Calculated properties

LaAu₂Al [No. 166] by r²SCAN -> DOS at E_F with SOC 0.72 per eV per atom
K₂B₄O₅(OH)₄·H₂O [No. 2] by r²SCAN -> B_0 34 GPa
C7NBrF4 [Pna21] by r2SCAN+rVV10 -> principal component of the electric field gradient at the nitrogen site -8.10 ×10²¹ V/m², asymmetry parameter of the electric field gradient at N 0.21, magnitude of the N quadrupole coupling constant 4.00 MHz, highest zero-field quadrupole resonance frequency of the N nuclei 3.22 MHz, principal component of the electric field gradient at the bromine site 85.4 ×10²¹ V/m², asymmetry parameter of the electric field gradient at Br 0.15
Rb₃MnIn₃Br₈ [No. 166] by r2SCAN+U+rVV10 -> average manganese spin moment with its induced spin polarisation included 5 Bohr magnetons
Y₄Pd₂Cu [No. 166] by r²SCAN -> ε″ (interband, 3 eV) 5.1, ε″ (interband, 5 eV) 6.5
CaScAuZn [P4mm] by r²SCAN -> unscreened Drude plasma energy 4.38 eV, unscreened plasma energy (minimum over polarisation directions) 3.34 eV, energy of the lowest plasmon mode 11.96 eV, LSPR quality factor −ε′/ε″ (λ = 633 nm) 0.54, solar absorptivity of the opaque material 39 %, VLT (10 nm film) 43 %
SrLaON [Pbcm] by r²SCAN -> La 5d orbital occupancy per atom 1.6, band center ε_5d − E_VBM of occupied La states -2.03 eV, La 4f orbital occupancy per atom 0.2, band center ε_4f − E_VBM of occupied La states -1.39 eV, O 2p orbital occupancy per atom 5.2, band center ε_2p − E_VBM of occupied O states -2.95 eV
LaAuAs2 [Pnma] by r²SCAN -> La 5d orbital occupancy per atom 2.1, La 4f orbital occupancy per atom 0.2, mean energy of the filled lanthanum 4f states measured from the Fermi level -1.66 eV, Au 5d orbital occupancy per atom 9.7, mean energy of the filled gold 5d states measured from the Fermi level -4.45 eV, As 4s orbital occupancy per atom 1.6
AgHfF₅ [No. 71] by r²SCAN -> closest Hf–F contact distance 1.97 Å, closest Ag–F contact distance 2.33 Å
ZrTiSnC [No. 186] by r²SCAN -> plasma energy ħω_p 4.65 eV, RMS Fermi velocity 5.83 ×10⁵ m/s, bulk resistivity × electron mean free path 14.2 ×10⁻¹⁶ Ω m², minimum plasma frequency 3.22 eV, maximum plasma frequency 5.21 eV, best-axis ρλ 11.4 ×10⁻¹⁶ Ω m²
KMoO₃(IO₃) [No. 14] by r²SCAN -> enthalpy of formation -1.50 eV/atom
MnPt₅Sn [No. 123] by r²SCAN -> reflectance at 450 nm 63 %, reflectance at 550 nm 62 %, reflectance at 633 nm 63 %, reflectance at 650 nm 63 %
Ce4ThN5H4 [I-4] by r2SCAN shifted to the HSE06 gap -> ordinary refractive index at 589 nm 3.73, refractive index n_c at 589 nm 3.76
La₃TiAs₅ [No. 193] by r²SCAN -> unscreened Drude plasma energy 3.27 eV, unscreened plasma energy (minimum over polarisation directions) 1.81 eV, energy of the lowest plasmon mode 10.64 eV, solar absorptivity of the opaque material 53 %, VLT (10 nm film) 29 %, energy width ΔE of the hyperbolic window 0.00 eV
MnGa₃ [No. 62] by r²SCAN -> average volume per atom 15.8 Å3/atom
Ti₄CrRu₃ [No. 123], Mössbauer signal from 99Ru nuclei by r²SCAN -> mean isomer shift δ with respect to metallic ruthenium 0.05 mm/s
CsAgBrF [No. 186] by HSE -> computed bandgap energy 3.38 eV
InSbCl₆ [No. 143] by r2SCAN+rVV10 -> energy separation between the two highest valence bands 1.25 eV
HfRh4In3 [I4/mmm] by r²SCAN -> stiffness coefficient c11 265 GPa, stiffness coefficient c12 117 GPa, stiffness coefficient c13 154 GPa, stiffness coefficient c33 226 GPa, stiffness coefficient c44 93.2 GPa, stiffness coefficient c66 97.6 GPa
Ta2RhTe6 [C2/m] by r2SCAN+rVV10 -> volume-normalized absorption cross section of a small nanosphere in water (400–700 nm) 15 μm²/μm³, volume-normalized absorption cross section of a small nanosphere in water (700–1350 nm) 8.5 μm²/μm³
Sc2Pd4GaSn [R-3m] by r²SCAN (remark: metallic, and in good metals electrons carry most of the heat) -> bulk modulus divided by modulus of rigidity 4.33, longitudinal speed of sound 4.55 km/s, shear wave velocity 1.91 km/s, Debye sound velocity v_D 2.16 km/s, θ_Debye 252 K, lower limit of lattice thermal conductivity 0.71 W/m-K
Ca₃Al₂As₄ [No. 15] by r2SCAN shifted to the HSE06 gap -> computed optical absorption onset relative to E_g 0.67 eV, photon energy at which the direct absorption coefficient reaches 10 μm⁻¹ 2.74 eV, 589 nm absorption coefficient due to k-conserving transitions 0.30 per μm, ideal solar cell efficiency for a 0.5 μm thick absorber with direct absorption only 12.7 %
Na2CuCrF7 [Pnma] by r2SCAN+U shifted to the HSE06 gap -> refractive index along the a axis at 589 nm 1.46, b-axis refractive index at 589 nm 1.49, refractive index n_c at 589 nm 1.44
CoAl2Cr3S8 [R3m] by r²SCAN -> electron effective mass for density of states calculations 5.1 m_0, conduction-band effective DOS at 300 K 2.9e+20 cm^-3, CB1–CB2 separation within the CBM spin channel 0.00 eV, hole eff. mass 7.9 m_0, hole density-of-states effective mass 10 m_0, hole effective density of states (Nv) at 300 K 7.9e+20 cm^-3